DFT results

WC run on tetragonal ScTlTe2 (space group I4/mcm) (remark: doubtful: it includes the strain energy of another functional's geometry) finished: formation energy = -0.76 eV/atom
PBE run on monoclinic MnBi2SnO6 (space group Cm) finished: formation energy = -1.28 eV/atom
PBE run on cubic ordered Mg0.5Zn0.5O (space group F-43m) finished: formation energy = -2.03 eV/atom
AM05 run on cubic BaPb3 (space group Pm-3m) finished: formation energy = -0.44 eV/atom; vs experiment: BaPb3 (R-3m): formation enthalpy -42 kcal/mol (298 K)
BLYP run on hexagonal LaYRh6Sn4 (space group P6/mmm) finished: formation energy = -0.53 eV/atom
PBEsol run on WSO6 (space group P6/mmm) (remark: doubtful: it includes the strain energy of another functional's geometry) finished: formation energy = -1.12 eV/atom
r2SCAN run on trigonal CuGeSb2Te5 (space group P3m1) (remark: doubtful: it includes the strain energy of another functional's geometry) finished: formation energy = -0.05 eV/atom
SCAN run on CoMg2 (space group P-3m1) (remark: doubtful: it includes the strain energy of another functional's geometry) finished: formation energy = 0.14 eV/atom
PBE run on SnSi4Ge5 (space group I-4m2) (remark: doubtful: it includes the strain energy of another functional's geometry) finished: formation energy = 0.07 eV/atom
r2SCAN run on rhombohedral SrHfO2 (space group R3m) (remark: doubtful) finished: formation energy = -2.68 eV/atom
RPBE run on B1 HfN finished: formation energy = -1.74 eV/atom; vs experiment: formation enthalpy -373.6 kJ/mol (cubic, 298 K)
PBE run on monoclinic ZrPd3Si2Ge2 (space group Pm) finished: formation energy = -0.41 eV/atom